Simulation summary

Al(CH$_{3}$)$_{2}$(OH) + H$_{2}$O → Al(CH$_{3}$)(OH)$_{2}$ + CH$_{4}$ (gas-phase protonolysis); r²SCAN-D4//ωB97X-D3(BJ) (remark: the same calculation in ωB97M-V missed its lab check on activation energies); activation enthalpy ΔH‡ at 298 K for the singlet pathway from isolated reactants -28.6 kJ/mol
gas-phase reaction W((CH$_{3}$)$_{3}$CN)2(N(CH$_{3}$)$_{2}$)2 + H$_{2}$O ⟶ W((CH$_{3}$)$_{3}$CNH)((CH$_{3}$)$_{3}$CN)(N(CH$_{3}$)$_{2}$)2(OH), an addition; ωB97M-V//ωB97X-D3(BJ) (remark: not checked against measurements); activation enthalpy ΔH‡ at 298 K for the singlet pathway from isolated reactants 29.7 kJ/mol
gas-phase reaction Hf(CH3)2Cp2 + cyclo[OSiH2OSiH2OSiH2OSiH2] → Hf(OSiH2OSiH2OSiH2OSiH2(cyclo[CHCHCHCHCH]))(CH3)2Cp, second reactant: a molecular model of a siloxane ring of four Si; surface modeled: silica; PW6B95-D3(BJ)//ωB97X-D3(BJ) (remark: not checked against measurements; another of the model's groups binds in the highest saddle, which may lie too low); activation enthalpy ΔH‡ at 298 K for the singlet pathway from isolated reactants 141.5 kJ/mol
TaCl$_{2}$F$_{3}$ + HCl → TaCl$_{3}$F$_{2}$ + HF (gas-phase protonolysis); PBE0-D3(BJ)//ωB97X-D3(BJ) (remark: the same calculation in ωB97M-V missed its lab check on activation energies; the saddle lies below the separated products); activation enthalpy ΔH‡ at 298 K for the singlet pathway from isolated reactants 13.6 kJ/mol
oxidative addition reaction CoH(PF$_{3}$)$_{3}$ + Si$_{2}$H$_{6}$ → CoH(SiH$_{3}$)$_{2}$(PF$_{3}$)$_{3}$ in the gas phase; PW6B95-D3(BJ)//ωB97X-D3(BJ) (remark: the same calculation in ωB97M-V missed its lab check on activation energies); activation enthalpy ΔH‡ at 298 K for the singlet pathway from isolated reactants -29.2 kJ/mol
gas-phase ligand exchange SiH3N(CH3)2 + SiH(CH3)3 → SiH4 + Si(CH3)3(N(CH3)2); CCSD(T)//ωB97X-D3(BJ) (remark: not checked against measurements); activation enthalpy ΔH‡ at 298 K for the singlet pathway from isolated reactants 112.6 kJ/mol
the gas-phase protolysis SiH(N(CH3)2)3 + PH3 → CH3N(CH3)Si(N(CH3)2)(PH2)N(CH3)CH3 + H2; r²SCAN-D4//ωB97X-D3(BJ) (remark: the same calculation in ωB97M-V missed its lab check on activation energies); activation enthalpy ΔH‡ at 298 K for the singlet pathway from isolated reactants 217.4 kJ/mol
abstraction GaF$_{3}$(g) + GeH$_{3}$(g) → GaF$_{2}$(g) + GeH$_{3}$F(g); CCSD(T)//ωB97X-D3(BJ) (remark: the same calculation in ωB97M-V missed its lab check on activation energies; its basis overbinds saddles with such heavy atoms, so the barrier is probably too low); enthalpic barrier at 298 K from infinitely separated reactants along the doublet reaction path -3.5 kJ/mol
addition reaction WOF$_{4}$ + BCl$_{3}$ → W(BCl$_{2}$O)ClF$_{4}$ in the gas phase; ωB97M-V//ωB97X-D3(BJ) (remark: not checked against measurements); activation enthalpy ΔH‡ at 298 K for the singlet pathway from isolated reactants 49.5 kJ/mol
the gas-phase abstraction Ru(Me-amd)2(CO)2 + OH → Ru(CH3NC(CH2)NCH3)(Me-amd)(CO)2 + H2O, Me-amd: N,N'-dimethylacetamidinate; ωB97M-V//ωB97X-D3(BJ) (remark: this method missed its lab check on activation energies); enthalpic barrier at 298 K from infinitely separated reactants along the doublet reaction path -1.0 kJ/mol
gas-phase oxidative addition Mo(EtCp)2 + H2 → MoH2(EtCp)2; r²SCAN-D4//ωB97X-D3(BJ) (remark: the same calculation in ωB97M-V missed its lab check on activation energies); activation enthalpy at 298 K relative to the separated reactants on the triplet surface 54.5 kJ/mol
the gas-phase protolysis SiCl4 + PH3 → PH2SiCl3 + HCl; PBE0-D3(BJ)//ωB97X-D3(BJ) (remark: the same calculation in ωB97M-V missed its lab check on activation energies); activation enthalpy ΔH‡ at 298 K for the singlet pathway from isolated reactants 153.1 kJ/mol
In(CH$_{3}$)$_{2}$Cl + HCl → In(CH$_{3}$)Cl$_{2}$ + CH$_{4}$ (gas-phase protonolysis); r²SCAN-D4//ωB97X-D3(BJ) (remark: the same calculation in ωB97M-V missed its lab check on activation energies); activation enthalpy ΔH‡ at 298 K for the singlet pathway from isolated reactants 16.1 kJ/mol
gas-phase protolysis SiH(N(CH3)2)3 + CH3OH → Si(N(CH3)2)3(OCH3) + H2; PW6B95-D3(BJ)//ωB97X-D3(BJ) (remark: the same calculation in ωB97M-V missed its lab check on activation energies); activation enthalpy ΔH‡ at 298 K for the singlet pathway from isolated reactants 119.9 kJ/mol
vapor-phase conversion of Al(C$_{2}$H$_{5}$)(CH$_{3}$)Cl and Zn(C$_{2}$H$_{5}$)$_{2}$ into Al(C$_{2}$H$_{5}$)$_{2}$Cl and Zn(C$_{2}$H$_{5}$)(CH$_{3}$) by exchange of ligands; PW6B95-D3(BJ)//ωB97X-D3(BJ) (remark: not checked against measurements; the saddle lies below the separated products); activation enthalpy ΔH‡ at 298 K for the singlet pathway from isolated reactants -63.2 kJ/mol
abstraction Sn(CH$_{3}$)$_{4}$(g) + CH$_{3}$(g) → Sn(CH$_{2}$)(CH$_{3}$)$_{3}$(g) + CH$_{4}$(g); r²SCAN-D4//ωB97X-D3(BJ) (remark: the same calculation in ωB97M-V missed its lab check on activation energies); enthalpic barrier at 298 K from infinitely separated reactants along the doublet reaction path 39.7 kJ/mol
gas-phase protolysis Ni(dmap)2 + CH3OH → Ni(CH3O)(dmap) + Hdmap, Hdmap: 1-dimethylamino-2-propanol, dmap: 1-dimethylamino-2-propoxide; PBE0-D3(BJ)//ωB97X-D3(BJ) (ωB97X-V for some structures) (remark: the same calculation in ωB97M-V missed its lab check on activation energies; the saddle lies below the separated products; spin-contaminated); activation enthalpy ΔH‡ at 298 K for the singlet pathway from isolated reactants 7.0 kJ/mol
gas-phase reaction Ru(C2H5)Cp(CO)2 + Si(OH)(NH2)3 → Ru(OSi(NH2)3)Cp(CO)2 + C2H6, second reactant: a molecular model of a silanol on nitride; surface modeled: silicon nitride; PBE0-D3(BJ)//ωB97X-D3(BJ) (remark: not checked against measurements; another of the model's groups binds in the highest saddle, which may lie too low); activation enthalpy ΔH‡ at 298 K for the singlet pathway from isolated reactants 137.4 kJ/mol
vapor-phase conversion of VOCl$_{3}$ and SiH(CH$_{3}$)$_{3}$ into VH(O)Cl$_{2}$ and SiCl(CH$_{3}$)$_{3}$ by exchange of ligands; PBE0-D3(BJ)//ωB97X-D3(BJ) (remark: not checked against measurements); activation enthalpy ΔH‡ at 298 K for the singlet pathway from isolated reactants 62.8 kJ/mol
SiBr$_{4}$ + (CH$_{3}$)$_{3}$CNH$_{2}$ → SiBr$_{3}$NHC(CH$_{3}$)$_{3}$ + HBr (gas-phase protonolysis); r²SCAN-D4//ωB97X-D3(BJ) (remark: the same calculation in ωB97M-V missed its lab check on activation energies); activation enthalpy ΔH‡ at 298 K for the singlet pathway from isolated reactants 34.8 kJ/mol
(EtCp)Rh(CO)2 + N$_{2}$H$_{4}$ gas-phase protolysis to Rh(NH$_{2}$NH)(CO)$_{2}$ + EtCpH, EtCpH: 1-ethylcyclopentadiene; PBE0-D3(BJ)//ωB97X-D3(BJ) (remark: the same calculation in ωB97M-V missed its lab check on activation energies); activation enthalpy ΔH‡ at 298 K for the singlet pathway from isolated reactants 105.3 kJ/mol
WBr5 + SiH2I2 → WBr4I + SiH2BrI (gas-phase ligand exchange); r²SCAN-D4//ωB97X-D3(BJ) (remark: not checked against measurements; strong spin-orbit coupling is left out); enthalpic barrier at 298 K from infinitely separated reactants along the doublet reaction path 57.5 kJ/mol
abstraction Si(CH$_{3}$)$_{4}$(g) + NH$_{2}$(g) → Si(CH$_{2}$)(CH$_{3}$)$_{3}$(g) + NH$_{3}$(g); ωB97M-V//ωB97X-D3(BJ) (remark: this method missed its lab check on activation energies); enthalpic barrier at 298 K from infinitely separated reactants along the doublet reaction path 33.2 kJ/mol
homogeneous gas-phase ligand metathesis Ga(C$_{2}$H$_{5}$)$_{3}$ + SiH$_{3}$N(CH$_{3}$)$_{2}$ → Ga(N(CH$_{3}$)$_{2}$)(C$_{2}$H$_{5}$)$_{2}$ + SiH$_{3}$CH$_{2}$CH$_{3}$; PBE0-D3(BJ)//ωB97X-D3(BJ) (remark: not checked against measurements); activation enthalpy ΔH‡ at 298 K for the singlet pathway from isolated reactants 44.1 kJ/mol